Computed values

* MgZn2In2O6 [R3m]: optPBE-vdW calculated band gap 1.22 eV
* cubic AlCo₄Ti₃ [#229], with the lattice vectors of Co₄Ti₃Fe: PBEsol density of states within about 0.2 eV of the Fermi level 0.886 states/eV per atom, spin polarisation near the Fermi level 22.72 %, largest spin moment on one atom 0.498 μB
* rhombohedral Al₃Ca₂Pd [#166]: rev-vdW-DF2 calculated band gap 0.00 eV
* NiRh5 [P-6m2]: PBEsol volume 13.1 Å³/atom